{"formula": "(101) face of alpha-cristobalite SiO2 carrying 4.9 hydroxyls per square nanometre as single silanols", "case": "C atom (bonded to 2 H, O and C; one of 4 alike) of intact adsorbed Ti(OEt)4, surface concentration Γ = 0.61 nm⁻²", "xc": "PBEsol ΔSCF on r²SCAN+rVV10 geometries", "remark": "not checked against measurements", "core-level C 1s binding-energy shift (relative to C bonded to 2 H, O and C in gaseous Ti(OEt)4) [eV]": -0.50}
{"formula": "diamond cubic elemental silicon", "case": "interstitial C adjacent to substitutional Ga, charge -1, atom: C with 3 Si at 1.75 to 1.81 Å, part of the defect", "xc": "HSE06 ΔSCF on r²SCAN geometries", "remark": "such values missed their lab check; one k-point can split like atoms by about 0.3 eV", "C 1s binding energy minus that of carbon substituting for silicon in charge state 0 [eV]": -3.01}
{"formula": "uncovered (110) face of molybdenum", "case": "C atom (in C8H10O2Ru; bonded to O and Ru, and to 3 Mo of the surface; one of 2 alike) of the adsorbed product of the step Ru(dmbd)(CO)3 → Ru(dmbd)(CO)2* + CO* (dmbd = 2,3-dimethylbutadiene), surface concentration Γ = 0.89 nm⁻²", "xc": "RPBE ΔSCF on r²SCAN+rVV10 geometries", "remark": "not checked against measurements; the product may have lower forms", "C 1s core-level shift (CLS), vacuum-referenced by adding the adsorbate-free surface's work function, from the C with bonded neighbors O and Ru in gaseous Ru(dmbd)(CO)3 [eV]": -3.64}
{"formula": "a-Si3N4 surface at coverages of 4.3 nm⁻² for NH2 and 4.3 nm⁻² for NH", "case": "C atom (in C2H6In; bonded to 3 H and In; one of 2 alike) of reacted InMe3 (split into C2H6In (on N) and CH3 (on Si)), surface concentration Γ = 0.86 nm⁻²", "xc": "HSE06 ΔSCF on r²SCAN+rVV10 geometries", "remark": "not checked against measurements; one small patch, and a learned potential made the glass; the surface is metastable, as it has a lower form; other products may be lower", "ΔE_B(C 1s) relative to gas-phase TMIn (C bound to 3 H and In) [eV]": -1.32}
{"formula": "Ir(111) slab with a p(2×2) array of O adatoms in threefold fcc positions (¼ monolayer)", "case": "C atom (bonded to O and 2 C) of intact adsorbed hexafluoroacetylacetone (enol), surface concentration Γ = 0.98 nm⁻²", "xc": "RPBE ΔSCF on r²SCAN+rVV10 geometries", "remark": "not checked against measurements; a bond of the surface opens", "core-level C 1s binding-energy shift (relative to C bonded to O and 2 C in gaseous Hhfac, 1.23, 1.43 and 1.54 Å from its heavy neighbours, after adding the adsorbate-free surface's work function) [eV]": -3.33}
{"formula": "bare Ru(0001)", "case": "C atom (bonded to 3 H and Si; one of 3 alike) of intact adsorbed SiMe3(OH), coverage 0.99 per nm²", "xc": "r²SCAN ΔSCF on r²SCAN+rVV10 geometries", "remark": "not checked against measurements", "core-level C 1s binding-energy shift (relative to C bonded to 3 H and Si in gaseous SiMe3(OH), after adding the adsorbate-free surface's work function) [eV]": -0.75, "initial-state part of the C 1s shift (relative to C bonded to 3 H and Si in gaseous SiMe3(OH), after adding the adsorbate-free surface's work function) [eV]": 1.31, "final-state (screening) part of the C 1s shift (relative to C bonded to 3 H and Si in gaseous SiMe3(OH), after adding the adsorbate-free surface's work function) [eV]": -2.06}
{"formula": "SiO2 on the polar planes of SiC (4H polytype)", "case": "C atom (bonded to 1 H at 1.08 Å and 3 Si at 1.86 to 1.88 Å; bonded to the added H; 3.9 Å into the 4H-SiC from the interface at the Si face (0001) of 4H-SiC) (the higher in binding energy of 2 such) at a Si vacancy with added 4 H (charge 0; 3.2 Å into the 4H-SiC from the interface at the Si face (0001) of 4H-SiC) in a stack", "xc": "PBEsol ΔSCF on HSE06 geometries", "remark": "atoms' shifts narrowly missed their lab check; one small model of the interface", "C 1s binding energy shift with respect to the same atom without the defect [eV]": 0.03, "C 1s initial-state shift referenced to the same atom without the defect [eV]": -0.22, "C 1s chemical shift due to final-state effects, relative to the same atom in the defect-free system [eV]": 0.25}
{"formula": "monoclinic HfO2(-111) hydroxylated to 2.3 bridged and 2.3 terminal OH groups/nm²", "case": "C atom (bonded to 3 H and C) of intact adsorbed Si(nPr)Cl3, surface concentration Γ = 0.76 nm⁻²", "xc": "r²SCAN ΔSCF on r²SCAN+rVV10 geometries", "remark": "not checked against measurements; at best metastable, as a reacted form is lower", "core-level C 1s binding-energy shift (relative to C bonded to 3 H and C in gaseous Si(nPr)Cl3) [eV]": -0.86, "initial-state part of the C 1s shift (relative to C bonded to 3 H and C in gaseous Si(nPr)Cl3) [eV]": -0.17, "final-state (screening) part of the C 1s shift (relative to C bonded to 3 H and C in gaseous Si(nPr)Cl3) [eV]": -0.69}
{"formula": "bare RuAl(110)", "case": "C atom (bonded to O and Co; one of 3 alike) of intact adsorbed dicobalt hexacarbonyl tert-butylacetylene, coverage 1.00 per nm²", "xc": "r²SCAN ΔSCF on r²SCAN+rVV10 geometries", "remark": "not checked against measurements; at best metastable, as a reacted form is lower", "core-level C 1s binding-energy shift (relative to C bonded to O and Co in gaseous CCTBA, after adding the adsorbate-free surface's work function) [eV]": -2.04, "initial-state part of the C 1s shift (relative to C bonded to O and Co in gaseous CCTBA, after adding the adsorbate-free surface's work function) [eV]": -0.01, "final-state (screening) part of the C 1s shift (relative to C bonded to O and Co in gaseous CCTBA, after adding the adsorbate-free surface's work function) [eV]": -2.03}
{"formula": "uncovered (111) face of copper", "case": "C atom (bonded to 2 F and C, and to Cu of the surface; one of 2 alike) of intact adsorbed hexafluorobutadiene, surface concentration Γ = 1.14 nm⁻²", "xc": "RPBE ΔSCF on r²SCAN+rVV10 geometries", "remark": "not checked against measurements", "E_B(C 1s) + Φ(adsorbate-free surface) − E_B(C 1s, C bonded to 2 F and C in C4F6 gas) [eV]": -3.66}
{"formula": "clean amorphous InGaZnO4 surface", "case": "C atom (bonded to 3 H and N; C-N 1.48 Å) of intact adsorbed (3-dimethylaminopropyl)dimethylindium, surface concentration Γ = 0.86 nm⁻²", "xc": "PBEsol ΔSCF on r²SCAN+rVV10 geometries", "remark": "not checked against measurements; one small patch, and a learned potential made the glass; partly dissociated, with a bond stretched by over 18%; at best metastable, as a reacted form is lower", "core-level C 1s binding-energy shift (relative to C bonded to 3 H and N in gaseous InMe2(dmp)) [eV]": 0.70}
{"formula": "bare α-Al2O3(0001)", "case": "C atom (in C2H5Zn; bonded to 2 H, C and Zn) of reacted ZnEt2 (split into C2H5Zn (on O) and C2H5 (on Al)), coverage 0.73 per nm²", "xc": "r²SCAN ΔSCF on r²SCAN+rVV10 geometries", "remark": "not checked against measurements; other products may be lower", "core-level C 1s binding-energy shift (relative to C bonded to 2 H, C and Zn in gaseous ZnEt2) [eV]": -0.65, "initial-state part of the C 1s shift (relative to C bonded to 2 H, C and Zn in gaseous ZnEt2) [eV]": 0.23, "final-state (screening) part of the C 1s shift (relative to C bonded to 2 H, C and Zn in gaseous ZnEt2) [eV]": -0.88}